Simulation summary

compound & case & method & remark & result \\
\hline
CH$_2$CH* fragmentation step giving CH$_2$* + CH* on a Ti$_5$Si$_3$(0001) slab with an Si/Ti mixed termination & - & optB88-vdW//rev-vdW-DF2 & not checked against measurements; the program warned about an electronic state & reaction energy (each species adsorbed separately) -0.46 eV \\
ZB Al$_{0.75}$Sc$_{0.25}$N containing 4.17% calcium and 4.17% silicon (cation basis) & cell and ions relaxed to zero stress, single Al$_{32}$Sc$_{12}$Si$_2$Ca$_2$N$_{48}$ SQS cell & HSE06 on r2SCAN+rVV10 geometries & not checked against measurements & energy relative to the wurtzite phase 128.2 meV per formula unit \\
clean cubic TaN(100) in a distorted geometry & N atom (bonded to 2 C and Si, and to Ta of the surface; one of 2 alike) of intact adsorbed SiH(NMe2)3, adsorption density 0.65 nm⁻² & r2SCAN ΔSCF on r2SCAN+rVV10 geometries & its lab check passed, but had no case like this; the thin slab distorts; the surface is metastable, as it has a lower form; the slab is probably too thin, so it may be 0.4 eV off & initial-state part of the N 1s shift (relative to the substrate's own line) -0.21 eV \\
C vacancy with added 2 H near the interface of nitrided SiO2 on the polar faces of 4H-SiC & depth 3.8 Å into 4H-SiC measured from interface 1, the (0001) Si face of 4H-SiC facing nitrided SiO$_2$ & DFT (r2SCAN) & one site in one model; this method missed its lab check & Si-H bond length (charge state +1) 1.553 Å; harmonic Si-H stretch wavenumber (charge state +1) 1576 cm-1; anharmonic Si-H stretch wavenumber (charge state +1) 1394 cm-1; harmonic Si-D stretch wavenumber (charge state +1) 1134 cm-1; anharmonic Si-D stretch wavenumber (charge state +1) 1035 cm-1 \\
ZnSe & Sn on the Zn site, total magnetic moment 0 μB for q = +2 and 1 μB for q = +1 & DD-r2SCAN + one-dimensional multiphonon theory with HSE06 coupling & from an extrapolated curve; other routes probably dominate; such values missed their lab check badly, and real capture can be far faster & direct multiphonon capture cross-section at 300 K (electron capture at charge +2) 6e-18 cm² \\
gas-phase oxidative addition Mo(EtCp)2 + NH3 → MoH(EtCp)2(NH2) & - & r2SCAN-D4//ωB97X-D3(BJ) & the same calculation in ωB97M-V missed its lab check on activation energies & activation enthalpy at 298 K (from separated reactants, triplet path) 132.5 kJ/mol \\
amorphous SiO2 between TiN(001) electrodes with 1.7 more O per nm² & N on O's site (1.9 Å into the amorphous SiO2 from the electrode's outer plane; nearest its centre are N at 0.0 Å, Si at 1.6 Å and Si at 1.7 Å) in a stack & PBEsol on r2SCAN geometries & atoms' shifts narrowly missed their lab check; one small model of the interface & initial-state Si 2p binding-energy shift caused by the defect (one atom 3.2 Å from the defect's centre) -0.14 eV \\
a-HfO$_2$ on a-InGaZn$_4$O$_7$ & O atom (bonded to 1 Zn at 1.95 Å and 2 Hf at 2.05 to 2.16 Å; 4.1 Å from the defect's centre; at the interface) at an O vacancy with added 2 H (charge +4; 1.2 Å into the amorphous InGaZn4O7 from the interface) in a stack & HSE06 ΔSCF & atoms' shifts narrowly missed their lab check; one small model of the interface; includes a wider rearrangement of the stack; the passivant doesn't stay bonded at the defect & core-level O 1s binding-energy shift (relative to the mean line inside the atom's own layer without the defect) -0.16 eV \\
non-crystalline Ga-Zn oxide of metal composition Ga:Zn = 1:2 & Ga atom (bonded to 4 O; 2.38 Å from the defect) at interstitial H (charge +1; as a hydroxyl; nearest metals Ga at 2.4 Å, Zn at 2.5 Å, Zn at 2.5 Å, Zn at 2.7 Å and Zn at 2.7 Å) & LAK on r2SCAN geometries & such values missed their lab check; a learned potential made the glass; includes a lasting rearrangement of the glass & quadrupole coupling C_Q of ⁷¹Ga 14.3 MHz \\
diffusion of the interstitial H along the Σ9 (221)[1-10] symmetric tilt grain boundary in fluorite CoSi2 & - & DFT (PBEsol) & not checked against measurements & segregation energy from the same defect in bulk CoSi2 (negative if bound) -0.68 eV \\
polar o-HfO$_2$ with 12.5% of the cations replaced by Gd and 3.12% of the O sites left vacant as compensation & (111) film with ε$_{xx}$ = ε$_{yy}$ = -2% in the film plane, one Hf$_{28}$Gd$_4$O$_{62}$ SQS supercell, homogeneous reversal, former spacer layers carrying the polarization afterwards and former polar layers acting as spacers & r2SCAN+rVV10 & this method missed its lab check; includes an atom's hop to another site; real films switch at far lower fields & intrinsic coercive field from the path's steepest slope (forward) 12.0 MV/cm; intrinsic coercive field from the path's steepest slope (backward) 4.0 MV/cm \\
the Si vacancy on Si-terminated C11b WSi2(101) & ideal cut, lowest-energy termination & DFT (r2SCAN) & this method missed its lab check on pure metals' adatoms; this ideal face wouldn't be stable in equilibrium; may not be converged with the cell's size & activation energy of diffusion, formation plus migration (along [010], stoichiometric crystal at 300 °C) 3.26 eV; activation energy of diffusion, formation plus migration (across [010], stoichiometric crystal at 300 °C) 3.64 eV \\
Al(Me-amd)I2* on Al-terminated NiAl(100) & Me-amd: N,N'-dimethylacetamidinate & r2SCAN+rVV10//rev-vdW-DF2 & the same calculation in rev-vdW-DF2 missed its lab check; a bond is so stretched that an adsorbate may be little more than its pieces & adsorption energy (negative if bound) -3.81 eV; formation energy (against Al(s), CH4(g), NH3(g), HI(g) and H2(g)) -2.19 eV \\
the first intermediate in the aqueous cleavage of the Si-N bond of SiF3-NHSi(OH)3 (a cluster model of silicon nitride) by acid hydrolysis with H3O⁺ & 3 further explicit waters, etchant at 1 mol/L, associative path; at this point: adduct & B3LYP-D4/C-PCM & - & Si-N distance (bond to the leaving group) 1.708 Å; Si-O distance (new bond) 1.932 Å; angle between the new bond and the bond to the leaving group 89 degrees \\
F substituting for N at the 180° domain wall on (21$\bar{3}$0) in wurtzite GaN & IDB*, kink density 1 per 2.5 cells, wall displacement via kink migration, charge +2, wall coverage one defect per 87 Å² & LDA on r2SCAN+rVV10 geometries & not checked against measurements; uncorrected for its images' field, which can attract the wall & barrier for the wall to step through the defect (easier direction) 0.685 eV; barrier for the wall to step through the defect (harder direction) 0.691 eV; highest overall climb for the wall to pass the defect (easier direction) 1.503 eV; highest overall climb for the wall to pass the defect (harder direction) 1.586 eV \\
H$_3$PO$_4$-promoted aqueous hydrolysis of Si(OH)$_3$-H at the Si-H bond & 3 additional explicit water molecules, 1 M etchant, associative mechanism & PBE0-D3(BJ)/SMD//B3LYP-D4 & this method missed its lab check; in ωB97M-V/SMD it lies below a neighboring minimum, so is no barrier from that side & Gibbs energy of the first transition state relative to the separated reactants (Si-O forms, 25 °C) 58.7 kJ/mol \\
non-crystalline Ga-Zn oxide of metal composition Ga:Zn = 5:1 & Zn atom (bonded to 4 O and 1 H; to 4 O without the defect; 2.15 Å from the defect) at an O vacancy with one H 3.9 Å away (charge -1; as H on metal; the missing O was bonded to 2 Ga and 2 Zn; the metals nearest to the vacant site are Ga at 1.4 Å, Ga at 1.7 Å, Ga at 2.1 Å, Ga at 3.0 Å and Ga at 3.6 Å) & DFT (r2SCAN) & not checked against measurements; a learned potential made the glass; metals trap two of the electrons; without the cell's charged background, about 0.2 eV higher per unit of positive charge; with the core hole its sign may differ & initial-state Zn 1s binding-energy shift (relative to its element's mean in the defect-free film) -0.61 eV; initial-state Zn 1s binding-energy shift (relative to the same atom without the defect) -0.31 eV \\
4H-SiC & N in an interstitial position paired with N in an interstitial position, 4H polytype, charge -2, on the C site with 4 Si at 1.88 to 1.90 Å, atom: N with 1 C at 1.44 Å and 3 Si at 1.81 to 1.85 Å, part of the defect & r2SCAN ΔSCF & such values missed their lab check & core-level N 1s binding-energy shift (relative to N on C's site at charge +1) -4.29 eV; initial-state part of the N 1s shift (relative to N on C's site at charge +1) -4.55 eV; final-state (screening) part of the N 1s shift (relative to N on C's site at charge +1) 0.26 eV \\
HfSSe stacked AbC BaC on a HfSe$_2$ layer, its S side down and Se side up (S-Hf-Se) & registry given bottom first, anions in caps, strained to a shared lattice constant a & HSE06 on r2SCAN+rVV10 geometries & not checked against measurements & valence band maximum relative to the vacuum above (at Γ) -6.073 eV; share of the valence band maximum on layer 1 from the bottom 99 %; share of the valence band maximum on layer 2 from the bottom 1 %; conduction band minimum relative to the vacuum above (at M) -4.916 eV; share of the conduction band minimum on layer 1 from the bottom 97 %; share of the conduction band minimum on layer 2 from the bottom 3 % \\
first transition state in the aqueous cleavage of the Si-C bond of Si(OSiH3)(OH)2-CH3 (a cluster model of a low-k organosilicate) by F⁻ with NH4⁺ & 3 further explicit waters, etchant at 1 mol/L, its parts already together, associative path; at this point: Si-F forms & ωB97M-V/SMD//B3LYP-D4 & - & Si-C Wiberg bond order (bond to the leaving group) 0.79; intrinsic atomic orbital charge on the central Si 1.81 e; intrinsic atomic orbital charge on the leaving C -0.93 e; Si-F Wiberg bond order (forming bond) 0.19 \\
α-cristobalite SiO$_2$(101) slab with 4.9 single Si–OH groups per square nanometer of surface & reaction O-ZrI3* + H2O → O-ZrI2(OH)* + HI (co-reactant's ligand exchange; following O-H* + ZrI4 → O-ZrI3* + HI; the grafted Zr is bonded to one O and one OH of the surface), slab area 1.63 nm² per cell & transition-state theory on rev-vdW-DF2//r2SCAN+rVV10 & r2SCAN+rVV10 missed its lab check on barriers & log10 of the rate of crossing the barrier in s⁻¹ (from the gas at 1 Torr, per free site, 200 °C) 2.9; log10 of the rate of crossing the barrier in s⁻¹ (from the gas at 1 Torr, per free site, 300 °C) 2.7; log10 of the rate of crossing the barrier in s⁻¹ (from the gas at 1 Torr, per free site, 400 °C) 2.6; log10 of the rate constant of crossing the barrier in s⁻¹ (from the adsorbed state, 100 °C) 1.5; log10 of the rate constant of crossing the barrier in s⁻¹ (from the adsorbed state, 200 °C) 3.8; log10 of the rate constant of crossing the barrier in s⁻¹ (from the adsorbed state, 300 °C) 5.3 \\
gas-phase silylation reaction ScCl$_3$ + Si$_2$Cl$_6$ → Sc(SiCl$_3$)Cl$_2$ + SiCl$_4$ & - & transition-state theory with Eckart tunneling on PW6B95-D3(BJ)//ωB97X-D3(BJ) & not checked against measurements & log10 of the rate constant in cm³ molecule⁻¹ s⁻¹ (100 °C, high-pressure limit) -23.3; log10 of the rate constant in cm³ molecule⁻¹ s⁻¹ (200 °C, high-pressure limit) -21.7; log10 of the rate constant in cm³ molecule⁻¹ s⁻¹ (300 °C, high-pressure limit) -20.5; log10 of the rate constant in cm³ molecule⁻¹ s⁻¹ (400 °C, high-pressure limit) -19.7 \\
interstitial O near the a-ZrO$_2$/a-SiO$_2$ interface & depth of 0.8 Å in amorphous ZrO$_2$ from interface 1, 2 O neighbor(s) in charge state +2, 3 Zr neighbor(s) in charge state -2 & TASK & one site in one model; a metastable level in HSE06; not converged with the cell's size; its depth differs with its charge; the same calculation in HSE06 missed its lab check & transition level above valence band of amorphous ZrO2 (+2/+1) 0.27 eV \\
bare TiN(100) & ordered monolayer of the phosphonic acid C6H6F9O3P (R-PO(OH)2 → RPO3H* + ½ H2, R = 1H,1H,2H,2H-perfluorohexyl), 2.8 molecules per nm², 1 per cell & optB88-vdW on rev-vdW-DF2 geometries & not checked against measurements; noisy by about 0.05 eV & work function of the uncoated surface 3.19 eV \\